Calculated properties

LAK on r²SCAN geometries run on In2O3 (cubic, Ia-3) with 6.25% B occupancy of the In sublattice (1.9×10²¹ cm⁻³), ordered neutral dopants, site CN = 6 (O neighbors), undoped-host lattice (r2SCAN), site sym. 1, w/o SOC (remark: not checked against measurements; another form is close in energy, and other methods may prefer it) finished: host-core-aligned shift of the valence band maximum (VBM) with doping = 0.061 eV, spectral weight retained by the valence band edge = 50 %, boron character of the valence band edge = 0.0 %, energy shift of the bottom of the conduction band on doping, with the cores of the host atoms lined up = 0.063 eV, fraction of spectral weight preserved at the conduction band edge = 90 %, B share of the CB edge = 0.6 %
r²SCAN on r²SCAN+rVV10 geometries run on 2H-MoSe2 (P63/mmc) with O on 2.08% of the Se sites (6.7×10²⁰ cm⁻³), bulk layered crystal, periodic array of neutral dopants, at the undoped r2SCAN+rVV10 lattice, no spin-orbit coupling (remark: not checked against measurements) finished: host-core-aligned shift of the valence band maximum (VBM) with doping = 0.037 eV, spectral weight retained by the valence band edge = 96 %, oxygen character of the valence band edge = 1.3 %, energy shift of the bottom of the conduction band on doping, with the cores of the host atoms lined up = 0.026 eV, fraction of spectral weight preserved at the conduction band edge = 86 %, O share of the CB edge = 0.2 %
HSE06 on r²SCAN geometries run on MgZnO2 (Pmc21) with Nb on 6.25% of the Zn sites (1.3×10²¹ cm⁻³), ordered alloy, periodic array of neutral dopants, at the undoped r2SCAN lattice, no spin-orbit coupling (remark: not checked against measurements) finished: host-core-aligned shift of the valence band maximum (VBM) with doping = -0.061 eV, spectral weight retained by the valence band edge = 87 %, niobium character of the valence band edge = 0.1 %, energy shift of the bottom of the conduction band on doping, with the cores of the host atoms lined up = -0.166 eV, fraction of spectral weight preserved at the conduction band edge = 96 %, Nb share of the CB edge = 1.6 %
LAK on r²SCAN geometries run on BAs (space group F-43m) doped with 5.7×10²⁰ cm⁻³ Se occupying 1.56% of the As sublattice, without spin-orbit coupling, periodic arrangement of neutral dopant atoms, undoped bulk r2SCAN cell dimensions (remark: not checked against measurements) finished: host-core-aligned shift of the valence band maximum (VBM) with doping = -0.036 eV, spectral weight retained by the valence band edge = 99 %, selenium character of the valence band edge = 0.5 %, energy shift of the bottom of the conduction band on doping, with the cores of the host atoms lined up = -0.067 eV, fraction of spectral weight preserved at the conduction band edge = 97 %, Se share of the CB edge = 3.4 %
LAK on r²SCAN geometries run on InAlP2 (P-4m2) with 1.56% Si substitution for P (3.4×10²⁰ cm⁻³), ordered alloy supercell, periodic charge-neutral doping, pristine r2SCAN lattice constants, SOC not included (remark: not checked against measurements) finished: host-core-aligned shift of the valence band maximum (VBM) with doping = 0.034 eV, spectral weight retained by the valence band edge = 83 %, silicon character of the valence band edge = 4.0 %, E_v(minority spin) − E_v(majority spin) = -0.058 eV, energy shift of the bottom of the conduction band on doping, with the cores of the host atoms lined up = 0.008 eV, fraction of spectral weight preserved at the conduction band edge = 100 %
HSE06 on r²SCAN geometries run on AlAs (space group F-43m) doped with 6.8×10²⁰ cm⁻³ Zn occupying 3.12% of the Al sublattice, without spin-orbit coupling, periodic arrangement of neutral dopant atoms, undoped bulk r2SCAN cell dimensions (remark: not checked against measurements) finished: host-core-aligned shift of the valence band maximum (VBM) with doping = 0.126 eV, spectral weight retained by the valence band edge = 94 %, zinc character of the valence band edge = 2.7 %, energy shift of the bottom of the conduction band on doping, with the cores of the host atoms lined up = 0.063 eV, fraction of spectral weight preserved at the conduction band edge = 99 %, Zn share of the CB edge = 1.1 %
HSE06 on r²SCAN geometries run on substitutionally Hf-doped MgZnO2 (Pmc21, 12.5% of Zn sites, 2.6×10²¹ cm⁻³), ordered alloy supercell, periodic charge-neutral doping, pristine r2SCAN lattice constants, SOC not included (remark: not checked against measurements; the host is distorted throughout the cell) finished: host-core-aligned shift of the valence band maximum (VBM) with doping = -0.204 eV, spectral weight retained by the valence band edge = 64 %, hafnium character of the valence band edge = 0.5 %
DFT-r2SCAN run on rhombohedral InGaZnO4 (R3m) with V substituting for 11.1% of the In (1.4×10²¹ dopants per cm³), crystalline, separate Ga and Zn layers, periodic dopants (q = 0, site sym. m), undoped r2SCAN cell, w/o SOC (remark: not checked against measurements; another form is close in energy, and other methods may prefer it; the relaxation didn't fully converge) finished: host-core-aligned shift of the valence band maximum (VBM) with doping = -0.002 eV, spectral weight retained by the valence band edge = 99 %, vanadium character of the valence band edge = 0.1 %, E_v(minority spin) − E_v(majority spin) = 0.002 eV, energy shift of the bottom of the conduction band on doping, with the cores of the host atoms lined up = 0.110 eV, fraction of spectral weight preserved at the conduction band edge = 95 %
LAK on r²SCAN geometries run on Zn2SnO4 (P4122) doped to 3.1×10²¹ cm⁻³ with In on the Zn sublattice (12.5% of sites), ordered neutral dopants, site CN = 4 (O neighbors), undoped-host lattice (r2SCAN), site sym. 2, w/o SOC (remark: not checked against measurements; another form is close in energy, and other methods may prefer it) finished: host-core-aligned shift of the valence band maximum (VBM) with doping = -0.098 eV, spectral weight retained by the valence band edge = 98 %, indium character of the valence band edge = 0.4 %, energy shift of the bottom of the conduction band on doping, with the cores of the host atoms lined up = -0.369 eV, fraction of spectral weight preserved at the conduction band edge = 97 %, In share of the CB edge = 14 %
DFT-r2SCAN run on InAlP2 (P-4m2) with Cd on 12.5% of the In sites (1.4×10²¹ cm⁻³), ordered alloy, periodic array of neutral dopants, at the undoped r2SCAN lattice, no spin-orbit coupling (remark: not checked against measurements) finished: host-core-aligned shift of the valence band maximum (VBM) with doping = 0.152 eV, spectral weight retained by the valence band edge = 92 %, cadmium character of the valence band edge = 5.4 %, energy shift of the bottom of the conduction band on doping, with the cores of the host atoms lined up = 0.113 eV, fraction of spectral weight preserved at the conduction band edge = 99 %, Cd share of the CB edge = 3.1 %
LAK on r²SCAN geometries run on ZnSe (F-43m) with I on 6.25% of the Se sites (1.4×10²¹ cm⁻³), periodic array of neutral dopants, at the undoped r2SCAN lattice, no spin-orbit coupling (remark: not checked against measurements) finished: host-core-aligned shift of the valence band maximum (VBM) with doping = -0.079 eV, spectral weight retained by the valence band edge = 96 %, iodine character of the valence band edge = 3.2 %, energy shift of the bottom of the conduction band on doping, with the cores of the host atoms lined up = -0.026 eV, fraction of spectral weight preserved at the conduction band edge = 96 %, I share of the CB edge = 1.7 %
LAK on r²SCAN geometries run on AlAs (F-43m) with Se on 6.25% of the As sites (1.4×10²¹ cm⁻³), periodic array of neutral dopants, at the undoped r2SCAN lattice, no spin-orbit coupling (remark: not checked against measurements) finished: host-core-aligned shift of the valence band maximum (VBM) with doping = -0.114 eV, spectral weight retained by the valence band edge = 96 %, selenium character of the valence band edge = 2.3 %, energy shift of the bottom of the conduction band on doping, with the cores of the host atoms lined up = -0.060 eV, fraction of spectral weight preserved at the conduction band edge = 99 %, Se share of the CB edge = 4.1 %
TASK on r²SCAN geometries run on InAlP2 (space group P-4m2) with 12.5% of the Al atoms replaced by Mg (1.4×10²¹ cm⁻³), ordered alloy supercell, periodic charge-neutral doping, pristine r2SCAN lattice constants, SOC not included (remark: not checked against measurements) finished: host-core-aligned shift of the valence band maximum (VBM) with doping = 0.068 eV, spectral weight retained by the valence band edge = 97 %, magnesium character of the valence band edge = 0.4 %, energy shift of the bottom of the conduction band on doping, with the cores of the host atoms lined up = 0.082 eV, fraction of spectral weight preserved at the conduction band edge = 97 %, Mg share of the CB edge = 0.5 %
TASK on r²SCAN geometries run on 4H-SiC:S (P63mc, [S] = 1.3×10²¹ cm⁻³, 2.78% of C sites), supercell with periodic neutral dopants, hexagonal site, 4 nearest-neighbour Si, lattice vectors of the undoped host (r2SCAN), site symmetry m, scalar-relativistic (no SOC) (remark: not checked against measurements; another form is close in energy, and other methods may prefer it) finished: host-core-aligned shift of the valence band maximum (VBM) with doping = -0.067 eV, spectral weight retained by the valence band edge = 98 %, sulfur character of the valence band edge = 2.8 %
LAK on r²SCAN geometries run on InAs (space group F-43m) doped with 5.6×10²⁰ cm⁻³ Hf occupying 3.12% of the In sublattice, non-SOC calculation, ordered array of charge-neutral dopants, undoped r2SCAN+rVV10 cell parameters (remark: not checked against measurements; dopant states pin the Fermi level, so the carrier count is an estimate) finished: host-core-aligned shift of the valence band maximum (VBM) with doping = -0.111 eV, spectral weight retained by the valence band edge = 92 %, hafnium character of the valence band edge = 2.5 %, E_v(minority spin) − E_v(majority spin) = 0.005 eV, energy shift of the bottom of the conduction band on doping, with the cores of the host atoms lined up = 0.057 eV, fraction of spectral weight preserved at the conduction band edge = 97 %
DFT-r2SCAN run on ZnSe (F-43m) with In on 1.56% of the Zn sites (3.4×10²⁰ cm⁻³), periodic array of neutral dopants, at the undoped r2SCAN lattice, no spin-orbit coupling (remark: not checked against measurements) finished: host-core-aligned shift of the valence band maximum (VBM) with doping = -0.014 eV, spectral weight retained by the valence band edge = 99 %, indium character of the valence band edge = 0.1 %, energy shift of the bottom of the conduction band on doping, with the cores of the host atoms lined up = -0.081 eV, fraction of spectral weight preserved at the conduction band edge = 94 %, In share of the CB edge = 7.4 %
LAK on r²SCAN+rVV10 geometries run on 2H-stacked MoTe2 (P63/mmc) in which titanium substitutes for 4.17% of the molybdenum atoms (impurity density 5.4×10²⁰ cm⁻³), 3D bulk layered phase, charge-neutral ordered dopants, undoped r2SCAN+rVV10 cell, mm2 dopant site, no spin-orbit (remark: not checked against measurements; another form is close in energy, and other methods may prefer it) finished: host-core-aligned shift of the valence band maximum (VBM) with doping = 0.100 eV, spectral weight retained by the valence band edge = 70 %, titanium character of the valence band edge = 4.2 %, E_v(minority spin) − E_v(majority spin) = 0.228 eV, energy shift of the bottom of the conduction band on doping, with the cores of the host atoms lined up = 0.030 eV, fraction of spectral weight preserved at the conduction band edge = 93 %
DFT-r2SCAN run on Ge-doped BP (F-43m, 3.12% of B sites substituted, 1.3×10²¹ cm⁻³), without spin-orbit coupling, periodic arrangement of neutral dopant atoms, undoped bulk r2SCAN cell dimensions (remark: not checked against measurements) finished: host-core-aligned shift of the valence band maximum (VBM) with doping = -0.033 eV, spectral weight retained by the valence band edge = 99 %, germanium character of the valence band edge = 1.9 %, energy shift of the bottom of the conduction band on doping, with the cores of the host atoms lined up = -0.123 eV, fraction of spectral weight preserved at the conduction band edge = 97 %, Ge share of the CB edge = 4.4 %
LAK on r²SCAN geometries run on Mg-doped AlP (F-43m, 6.25% of Al sites substituted, 1.5×10²¹ cm⁻³), without spin-orbit coupling, periodic arrangement of neutral dopant atoms, undoped bulk r2SCAN cell dimensions (remark: not checked against measurements) finished: host-core-aligned shift of the valence band maximum (VBM) with doping = 0.129 eV, spectral weight retained by the valence band edge = 89 %, magnesium character of the valence band edge = 1.3 %, energy shift of the bottom of the conduction band on doping, with the cores of the host atoms lined up = 0.091 eV, fraction of spectral weight preserved at the conduction band edge = 99 %, Mg share of the CB edge = 1.0 %